{"formula": "La2Bi", "sg": "I4/mmm", "case": "element: F", "xc": "r²SCAN", "computed E_g after F filling [eV]": 0.00}